We ran HSEsol on Y$_3$TlP$_4$ in Pm$\bar{3}$m and found that its calculated band gap is 0.0 eV. When BaCaHf$_2$O$_6$ in P4mm is calculated with PBE, the calculated band gap is 3.4 eV. We ran PBE0 on cubic SrTiO$_3$ (at 2 GPa) and found that its calculated band gap is 4.0 eV. Measurements on SrTiO3 (Pm-3m) at ambient pressure find a band gap of 3.2 eV (bulk). When BaSrZr$_2$O$_6$ in P4/mmm (+3.6% biaxial strain in the (001) plane, other dimensions held) is calculated with LDA, the calculated band gap is 2.8 eV.